Computed values

formula & space group & method & hole mass (in the ab plane) [m_e] & hole mass (along c) [m_e] \\
\hline
GaLiSiO₄ & R3 & r²SCAN & 9.0 & 8.5 \\